Calculated properties

PBEsol run on TiSi3O8 (R-3m), R-3m order with 38% unlike pairs finished: energy relative to the R3m order with 50% unlike pairs = 1.290 meV/atom